crystal & space group & method & remark & result \\
\hline
In5Sb & C2/m & r2SCAN+rVV10 & - & V/N 26 Å3/atom \\
KSrHg2 & Fm-3m & r2SCAN & - & magnetization M 0.0 μB/atom \\
Sr6GaGe & P-6 & PBEsol, harmonic & - & minimum PBEsol ω_opt at Γ (< 0 if imaginary) 61 cm⁻¹; highest zone-centre vibrational frequency in PBEsol neglecting LO–TO splitting 132 cm⁻¹; lowest phonon frequency at cell-doubling q-points (PBEsol, negative if imaginary) 29 cm⁻¹; largest imaginary phonon frequency from PBEsol (shown as negative, 0 if none) 0 cm⁻¹; highest phonon frequency calculated with PBEsol 140 cm⁻¹; centroid of the PBEsol phonon density of states 88 cm⁻¹ \\
LaYBr2 & P-3m1 & phonons alone in PBEsol, at 300 K & - & electron mean free path λ (300 K) 13.5 nm \\
RhBe & Pm-3m & anisotropic Eliashberg theory in PBEsol & - & Tc (aniso. Eliashberg) 0.6 K \\
LiSrBi & Pnma & r2SCAN+rVV10 & without LO-TO splitting & top zone-centre optical mode 326 cm⁻¹ \\
YHCl & R-3m & r2SCAN & - & localised surface plasmon Q factor (−ε1/ε2) for 633 nm light 0.00; reflectance at 633 nm 31 %; variation of reflectance R with polarisation at 633 nm 12 points \\
zinc squarate & I-4 & r2SCAN+rVV10 & without LO-TO splitting & top zone-centre optical mode 1840 cm⁻¹ \\